charge-compensated Y/Gd co-doped polar orthorhombic Hf₀.₅Zr₀.₅O₂ (Pca2_1) with Y on 6.25% and Gd on 6.25% of cation sites and vacancies on 3.12% of O sites, zero stress, one Hf₁₄Zr₁₄Y₂Gd₂O₆₂ SQS supercell, coherent switching, oxygen moving across the cation planes, Pbcm pathway
functional: PBEsol
remark: the same calculation in r2SCAN+rVV10 missed its lab check; real films switch at far lower fields
intrinsic coercive field from max. dE/dP along the path, forward switching: 22.1 MV/cm
intrinsic E_c from the steepest slope of the path (backward): 26.9 MV/cm

Ge-substituted Pca2₁ Hf₀.₅Zr₀.₅O₂, 6.25% of cation sites, (111) film with ε_xx = ε_yy = +1% in the film plane, one Hf₁₅Zr₁₅Ge₂O₆₄ SQS supercell, all polar units switched together via the tetragonal phase
functional: r²SCAN
remark: the same calculation in r2SCAN+rVV10 missed its lab check; the tetragonal structure is distorted; real films switch at far lower fields
intrinsic coercive field from max. dE/dP along the path, forward switching: 8.8 MV/cm
intrinsic E_c from the steepest slope of the path (backward): 8.0 MV/cm

polar orthorhombic (Pca21) ZrO2 with Y on 3.12% of the cation sites and F on 1.56% of the anion sites, stress-free, one quasi-random Zr31YO63F cell, uniform polarization reversal with oxygen crossing the cation planes, through Pbcm
functional: r²SCAN
remark: the same calculation in r2SCAN+rVV10 missed its lab check; real films switch at far lower fields
intrinsic coercive field from max. dE/dP along the path, forward switching: 14.4 MV/cm
intrinsic E_c from the steepest slope of the path (backward): 14.5 MV/cm

wurtzite Ga₀.₇₅Sc₀.₂₅N containing 8.33 at.% boron relative to total cations, no applied stress, one quasirandom Ga₃₂Sc₁₂B₄N₄₈ supercell, single-domain homogeneous reversal by way of the h-BN-type structure
functional: LDA
remark: the same calculation in r2SCAN+rVV10 missed its lab check; real films switch at far lower fields
intrinsic coercive field from max. dE/dP along the path, forward switching: 23.3 MV/cm
intrinsic E_c from the steepest slope of the path (backward): 27.4 MV/cm

charge-compensated Al/Gd co-doped polar orthorhombic ZrO₂ (Pca2_1) with Al on 3.12% and Gd on 3.12% of cation sites and vacancies on 1.56% of O sites, fully relaxed, one Zr₃₀AlGdO₆₃ SQS, uniform switching through the tetragonal P4_2/nmc structure
functional: LDA
remark: the same calculation in r2SCAN+rVV10 missed its lab check; real films switch at far lower fields
intrinsic coercive field from max. dE/dP along the path, forward switching: 8.6 MV/cm
intrinsic E_c from the steepest slope of the path (backward): 9.0 MV/cm

wurtzite-structure ZnO containing 25 at.% sodium and 25 at.% gallium relative to total cations, no applied stress, one quasirandom Zn₂₄Na₁₂Ga₁₂O₄₈ supercell, single-domain homogeneous reversal by way of the h-BN-type structure
functional: r²SCAN
remark: the same calculation in r2SCAN+rVV10 missed its lab check; real films switch at far lower fields
intrinsic coercive field from max. dE/dP along the path, forward switching: 13.9 MV/cm
intrinsic E_c from the steepest slope of the path (backward): 14.0 MV/cm

wurtzite Al₀.₆₇Sc₀.₃₃N containing 16.7 at.% lanthanum relative to total cations, (0001) layer under equibiaxial strain of -1%, one Al₂₄Sc₁₆La₈N₄₈ special quasi-random cell, domain-wall-free polarity inversion through the h-BN-like layered structure
functional: PBEsol
remark: the same calculation in r2SCAN+rVV10 missed its lab check; real films switch at far lower fields
intrinsic coercive field from max. dE/dP along the path, forward switching: 26.8 MV/cm
intrinsic E_c from the steepest slope of the path (backward): 26.3 MV/cm

wurtzite Ga0.75Sc0.25N with Al on 50% of the cation sites, stress-free, one quasi-random Al24Sc12Ga12N48 cell, uniform polarization reversal through the layered hexagonal structure
functional: r²SCAN
remark: the same calculation in r2SCAN+rVV10 missed its lab check; real films switch at far lower fields
intrinsic coercive field from max. dE/dP along the path, forward switching: 22.2 MV/cm
intrinsic E_c from the steepest slope of the path (backward): 21.6 MV/cm

polar orthorhombic (Pca21) HfO2 with Si on 3.12% of the cation sites and uncompensated vacancies on 1.56% of the O sites, stress-free, one quasi-random Hf31SiO63 cell, uniform polarization reversal with the polar and spacer layers swapping roles
functional: PBEsol
remark: the same calculation in r2SCAN+rVV10 missed its lab check; another path to the same state is lower; real films switch at far lower fields
intrinsic coercive field from max. dE/dP along the path, forward switching: 16.3 MV/cm
intrinsic E_c from the steepest slope of the path (backward): 11.9 MV/cm

Si-substituted Pca2₁ HfO₂, 6.25% of cation sites, (001)-oriented film at +1% epitaxial strain, biaxial, one Hf₃₀Si₂O₆₄ special quasirandom structure, uniform switching through the Pbcm phase, oxygen ions passing through the cation planes
functional: r²SCAN+rVV10
remark: this method missed its lab check; the polar phase is strongly distorted; real films switch at far lower fields
intrinsic coercive field from max. dE/dP along the path, forward switching: 21.0 MV/cm
intrinsic E_c from the steepest slope of the path (backward): 22.3 MV/cm

polar orthorhombic (Pca21) HfO2 with Sr on 3.12% of the cation sites and compensating vacancies on 1.56% of the O sites, (111) film at -3% biaxial strain, one quasi-random Hf31SrO63 cell, uniform polarization reversal through the tetragonal structure
functional: LDA
remark: the same calculation in r2SCAN+rVV10 missed its lab check; the tetragonal structure is no minimum here, so the path may pass by others; real films switch at far lower fields
intrinsic coercive field from max. dE/dP along the path, forward switching: 17.0 MV/cm
intrinsic E_c from the steepest slope of the path (backward): 14.0 MV/cm

w-AlN, (0001) film, -3% biaxial strain, homogeneous polarization switching via the h-BN-like structure
functional: LDA
remark: the same calculation in r2SCAN+rVV10 missed its lab check; real films switch at far lower fields
intrinsic coercive field from max. dE/dP along the path, forward switching: 52.2 MV/cm
intrinsic E_c from the steepest slope of the path (backward): 52.4 MV/cm

polar orthorhombic (Pca21) HfO₂ with V on 3.12% of the cation sites and N on 1.56% of the anion sites, zero stress, one Hf₃₁VO₆₃N SQS supercell, coherent switching, oxygen moving across the cation planes, Pbcm pathway
functional: LDA
remark: the same calculation in r2SCAN+rVV10 missed its lab check; real films switch at far lower fields
intrinsic coercive field from max. dE/dP along the path, forward switching: 17.8 MV/cm
intrinsic E_c from the steepest slope of the path (backward): 17.8 MV/cm

wurtzite GaN containing 16.7 at.% gadolinium relative to total cations, (0001) layer under equibiaxial strain of +3%, one Ga₄₀Gd₈N₄₈ special quasi-random cell, domain-wall-free polarity inversion through the h-BN-like layered structure
functional: r²SCAN+rVV10
remark: this method missed its lab check; real films switch at far lower fields
intrinsic coercive field from max. dE/dP along the path, forward switching: 29.0 MV/cm
intrinsic E_c from the steepest slope of the path (backward): 29.1 MV/cm

wurtzite ZnO containing 8.33 at.% magnesium relative to total cations, no applied stress, one quasirandom Zn₄₄Mg₄O₄₈ supercell, single-domain homogeneous reversal by way of the h-BN-type structure
functional: LDA
remark: the same calculation in r2SCAN+rVV10 missed its lab check; real films switch at far lower fields
intrinsic coercive field from max. dE/dP along the path, forward switching: 18.4 MV/cm
intrinsic E_c from the steepest slope of the path (backward): 18.3 MV/cm

wurtzite-structure GaN containing 12.5 at.% magnesium and 12.5 at.% hafnium relative to total cations, no applied stress, one quasirandom Ga₃₆Mg₆Hf₆N₄₈ supercell, single-domain homogeneous reversal by way of the h-BN-type structure
functional: r²SCAN+rVV10
remark: this method missed its lab check; real films switch at far lower fields
intrinsic coercive field from max. dE/dP along the path, forward switching: 24.6 MV/cm
intrinsic E_c from the steepest slope of the path (backward): 25.8 MV/cm